Crystal & Symmetry & Theory & Result \\
\hline
Na3NiH5 & Cmcm & r²SCAN & band gap pressure coefficient -6.0 meV/GPa; calculated dE_g/d ln V 0.20 eV; calculated change in the smallest direct energy gap per unit volumetric strain -0.62 eV; K 33.0 GPa \\
monoclinic potassium hexachlororuthenate(IV) & C2/m & r2SCAN+rVV10 & band gap pressure coefficient -32.3 meV/GPa; calculated dE_g/d ln V 0.68 eV; calculated change in the smallest direct energy gap per unit volumetric strain 0.65 eV; volume dependence of the magnetic moment, ∂ln m/∂ln V 0.14; K 21.0 GPa \\